Computed values

Ti₃Mn₂Si₃ (Cmcm) by r2SCAN -> plasma energy ħω_p 1.80 eV, r.m.s. Fermi speed 1.57 ×10⁵ m/s, resistivity–mean free path product (ρλ) 26.9 ×10⁻¹⁶ Ω m², smallest principal plasma frequency 1.51 eV, plasma frequency along the direction where it is highest 2.24 eV, ρ0λ along the best axis 18.2 ×10⁻¹⁶ Ω m²
SrCaMgAg (F4̄3m) by r2SCAN -> formation energy -0.09 eV atom⁻¹